First-principles data

Compound & Symmetry & System & Functional & Result \\
\hline
tetragonal intermetallic V$_5$Mo$_2$ & I4/mmm, tetragonal & - & vdW-DF-C09 & density of states within about 0.2 eV of the Fermi level 1.234 states/eV per atom \\
cubic intermetallic ZrPdCuIn & F-43m, cubic & fixed TiPdCuIn cell & LDA & density of states within about 0.2 eV of the Fermi level 0.341 states/eV per atom; mean Fermi velocity 4.736 10⁵ m/s \\
hexagonal W$_2$GaC (tungsten gallium carbide) & P6$_3$/mmc, hexagonal & - & LDA & density of states within about 0.2 eV of the Fermi level 0.543 states/eV per atom \\
RhGa2 & Fm-3m & on the lattice of RhSn2 & rSCAN & density of states within about 0.2 eV of the Fermi level 0.644 states/eV per atom; mean Fermi velocity 6.649 10⁵ m/s \\
rhombohedral Mg$_2$Cu$_3$Si (magnesium copper silicide) & R-3m, rhombohedral & - & rev-vdW-DF2 & density of states within about 0.2 eV of the Fermi level 0.254 states/eV per atom \\
hexagonal Sc$_3$O (scandium oxide) & P6$_3$22, hexagonal & (0001) biaxial strain, ε = +1% & WC & density of states within about 0.2 eV of the Fermi level 1.430 states/eV per atom \\
tetragonal intermetallic Hf$_4$MnFe$_3$ & P4/mmm, tetragonal & under 2 GPa & optPBE-vdW & density of states within about 0.2 eV of the Fermi level 0.592 states/eV per atom; largest spin moment on one atom 0.001 μB \\
La2YO2 & I4/mmm & - & optPBE-vdW & density of states within about 0.2 eV of the Fermi level 1.276 states/eV per atom \\